Q: What does DD-RSH-CAM give for a vacancy on the N sublattice in GaAl3N4 (gallium aluminum nitride) (Cm) (2a site at (0.44, 0, 0.76))?
A: The transition level above valence band (+3/+2) is 1.16 eV, the transition level below conduction band (+3/+2) is 4.49 eV, the transition level above valence band (+2/+1) is 1.23 eV, the transition level below conduction band (+2/+1) is 4.42 eV, the transition level above valence band (+1/0) is 4.53 eV and the transition level below conduction band (+1/0) is 1.12 eV.